* LaRuGe (P4/nmm): r²SCAN mean Bader basin volume (La) 25.8 Å³, mean Bader basin volume (Ru) 18.4 Å³, mean Bader basin volume (Ge) 22.4 Å³